Ni6TiW (P-6m2, No. 187) by r²SCAN => volume 11.5 Å³ per atom